DFT results

formula	symmetry	system	theory	remark	result	observed
PuPd2Si2	I4/mmm	(100) surface, 8.1 Å film	PBEsol+SOC	not the ground state	calculated E_g 0.00 eV	-
(1 0 0) SnCuCa surface	P4/nmm, tetragonal	d_slab = 4.4 Å	r2SCAN+D3(BJ)-ATM	-	work function 3.48 eV	-
Pt3B	P222_1, orthorhombic	-	r2SCAN+SOC	-	density of electronic states g(E) within roughly 0.4 eV on either side of the Fermi level 0.463 states/eV per atom	-
magnesium selenide	Cm, monoclinic	-	r2SCAN	-	volume 26.2 Å^3/atom	-
(1 0 0) NiPd4Fe4 surface	I4/mmm, tetragonal	d_slab = 8.0 Å	PBEsol	-	work function 4.55 eV	-
SnHgAg2SSe3	Cm, monoclinic	In substitutional on Hg, 1/4 substitution	HSE06	-	calculated largest energy gap near the Fermi level 0.335 eV; calculated energy gap between occupied and unoccupied states 0.000 eV	-
(11-20) Al5P2As2Sb surface	R3m, rhombohedral	d_slab = 6.0 Å	r2SCAN	-	surface energy γ 0.85 J m⁻²	-
MgBiO3	R3	Be substituting for Mg (site 1 of 2), 1 in 8	r2SCAN	-	length of lattice vector a 5.541 Å; unit-cell edge length c 14.32 Å; ⟨d_NN⟩ (dopant site, 6-fold coordination) 2.122 Å; per-atom volume change ΔV/V_0 0.672 %	-
hexagonal SnTi3	-	Ag substitutional on Sn, 25% Ag substitution	HSE06	doubtful: the average over energy may be far from the value at the Fermi level itself, and can even change the other way	density of electronic states g(E) within roughly 0.4 eV on either side of the Fermi level 0.644 states/eV per atom	-
potassium ditungstate	P2_1/c, monoclinic	-	HSE12s	-	calculated E_g 3.87 eV	-
(0 0 1) ytterbium dodecaboride surface	Fm-3m, cubic	d_slab = 3.7 Å	HSE06	4f levels left out	calculated E_g 0.00 eV	bulk YbB12 (Fm-3m): optical gap 0.03 eV (approximate, low-temperature Kondo semiconducting state, optical conductivity)
(1 0 0) RhRu5Ta6 surface	C2/m, monoclinic	d_slab = 6.2 Å	HSE06	-	density of electronic states g(E) within roughly 0.2 eV on either side of the Fermi level 0.617 states/eV per atom	-
CrCuAl	P4/nmm	-	SevenNet-l3i5 (machine-learned potential)	-	volume 12.9 Å^3/atom	-
MoTiW2Te8	Pmm2, orthorhombic	Bi substitutional on Ti, 1/4 substitution	N12	doubtful: it includes the strain energy of another functional's geometry	energy of substitution 3.35 eV	-
Cd4HgSe5	I-4m2	(100) surface, 8.6 Å film	HSEsol	-	calculated direct band gap 1.881 eV	-
ZnCdS2	I-4m2, tetragonal	Se substitutional on S (next to 2 Cd and 2 Zn), 1/16 substitution	HSE06	-	energy of substitution 0.17 eV	-